First-principles data

DFT-r2SCAN gives AgP8I in P-1 a density of 2.81 g/cm³, an energy above competing phases of 26 meV/atom and a cohesive energy of 3.17 eV/atom.
rev-vdW-DF2 gives orthorhombic KMgRhF6 in Pna21 a density of 3.74 g/cm³ and an energy above competing phases of 8 meV/atom.
rev-vdW-DF2 gives monoclinic TaO2(OCN) in Pc a density of 4.71 g/cm³ and an energy above competing phases of 211 meV/atom.
DFT-r2SCAN gives rhombohedral Cs2BrClF2 in R-3m a density of 3.31 g/cm³, an energy above competing phases of 0 meV/atom and a cohesive energy of 2.97 eV/atom.
r²SCAN+D4 gives orthorhombic VO(OH)2 in Amm2 a density of 3.36 g/cm³ and an energy above competing phases of 6 meV/atom. Experiment gives VO(OH)2 (duttonite, C2/c) a density of 3.24 g/cm³ (calculated from X-ray cell).
DFT-r2SCAN gives tetragonal ZnBr2O4 in I-42d a density of 4.03 g/cm³, an energy above competing phases of 306 meV/atom and a cohesive energy of 2.39 eV/atom.
DFT-r2SCAN gives trigonal SmBiO2S in P3m1 a density of 7.74 g/cm³ and an energy above competing phases of 36 meV/atom.
optB86b-vdW gives rhombohedral HgPtO2 in R-3m a density of 10.87 g/cm³ and a states at Fermi level of 0.335 per eV per atom.
r²SCAN+rVV10 gives monoclinic BiCl in C2/m a density of 6.55 g/cm³, an energy above competing phases of 26 meV/atom and a cohesive energy of 2.72 eV/atom.
rev-vdW-DF2 predicts that tetragonal BaSr2Bi4I2 in I4/mmm has a density of 6.97 g/cm³ and a states at Fermi level of 0.295 per eV per atom.
DFT-r2SCAN gives hexagonal Sm3AuSnS7 in P63 a density of 6.10 g/cm³ and an energy above competing phases of 14 meV/atom.
DFT-r2SCAN gives monoclinic ThC4 in C2/m a density of 7.63 g/cm³, an energy above competing phases of 495 meV/atom, a cohesive energy of 7.02 eV/atom and a states at Fermi level of 0.28 per eV per atom.
vdW-DF-cx predicts that monoclinic BiCl2F in Cm has a density of 4.98 g/cm³ and an energy above competing phases of 28 meV/atom.
DFT-r2SCAN predicts that orthorhombic Pb3Sb in Cmcm has a density of 9.91 g/cm³, an energy above competing phases of 67 meV/atom, a cohesive energy of 2.72 eV/atom and a states at Fermi level of 0.47 per eV per atom.
DFT-r2SCAN predicts that MgZn in Fd-3m has a density of 4.33 g/cm³, a cohesive energy of 1.55 eV/atom and a states at Fermi level of 0.307 per eV per atom.
DFT-r2SCAN gives rhombohedral KTlO2 in R-3m a density of 7.28 g/cm³, an energy above competing phases of -131 meV/atom and a cohesive energy of 3.34 eV/atom.